{"compound": "ferroelectric orthorhombic HfO₂", "system": "Ti dopant on a Hf site, spin magnetic moments of 0 and 1 μB in charge states 0 and -1, respectively", "method": "DD-r2SCAN + one-dimensional multiphonon theory with HSE06 coupling", "remark": "depends on where the coupling is taken; such values missed their lab check badly, and real capture can be far faster", "electron trapping cross-section at 300 K, direct multiphonon mechanism, trap charge 0 before capture [cm²]": 3.7e-20}